Simulation summary

Within r²SCAN+rVV10, a Cl atom (bonded to 3 W of the surface) of reacted TaCl5 (split into Cl4Ta (on W) and Cl (on W)) on bare W(110) surface (coverage 0.88 per nm²) (remark: other products may be lower) is found to have a minimum adsorbate–substrate bond length d(Cl–W) of 2.48 Å, a longest Cl–W bond length to the surface of 2.59 Å and a vertical distance above the highest heavy atom of the adsorbate-free surface of 1.9 Å.